First-principles data

B1 C1 K1 (P6₃/mmc, no. 194); r2SCAN; volume: 11.5 Å³ per atom
ordered Hf₀.₅Zr₀.₅TaGe (I4mm, no. 107); PET-MAD-S 1.6 (machine-learned potential) (remark: without LO-TO splitting); highest zone-center phonon: 229 cm⁻¹
Sc2PdAl3 (R-3m); r2SCAN+D3(BJ); density of states within about 0.2 eV of the Fermi level: 0.653 states/eV per atom
CsPdH₃ (cesium palladium hydride) (P6₃/mmc, no. 194); LDA (remark: without LO-TO splitting); highest zone-center phonon: 1473 cm⁻¹
Ge1 La2 Mo1 O8 (I4̄, no. 82), +2.4% isotropic strain within the (001) plane; r2SCAN (remark: without LO-TO splitting); highest zone-center phonon: 889 cm⁻¹
VWP₂ (vanadium tungsten phosphide) (Pmc2₁, no. 26); PBEsol; density of states within about 0.2 eV of the Fermi level: 0.579 states/eV per atom; shear modulus (Hill average): 132.8 GPa; Young's modulus (Hill average): 327.6 GPa; Poisson's ratio (Hill average): 0.233; longitudinal speed of sound in a polycrystal: 6.490 km/s; transverse speed of sound in a polycrystal: 3.827 km/s
HfZn2Sb (I-4m2); PBEsol+SOC; calculated band gap: 0.00 eV
Mg2HgP2 (P3m1); PBEsol on HSE06 bands with spin–orbit coupling; electron mobility at 300 K (mean over directions): 247.2 cm²/(V s); electron mobility at 300 K (in the basal plane): 235.1 cm²/(V s); electron mobility at 300 K (along c): 271.5 cm²/(V s); hole mobility at 300 K (mean over directions): 41.45 cm²/(V s); hole mobility at 300 K (in the basal plane): 47.89 cm²/(V s); hole mobility at 300 K (along c): 28.58 cm²/(V s)